α-cristobalite SiO2(101) surface with 4.9 single silanol groups per nm², band of the bend of OH bonded to Si (mixed with the Si-O stretch of OH bonded to Si; one mode per cell) at the reacting site before the step O-Hf(OMe)3* + H2S → O-Hf(OMe)2(SH)* + MeOH (earlier: Hf(OMe)4 monomer binds at O-H and loses OMe as MeOH), lateral cell size 1.6 nm²
functional: PBEsol
remark: such values missed their lab check in r2SCAN+rVV10
harmonic wavenumber: 883 cm^-1